With r²SCAN, we obtain for Sr3Pd4Sn2As2 [P-3m1] a density of states at the Fermi level of 0.26 per eV per atom.
With r2SCAN+U+rVV10, we obtain for Li$_{2}$PbMnBr$_{6}$ [R3] a formation enthalpy of -1.35 eV/atom.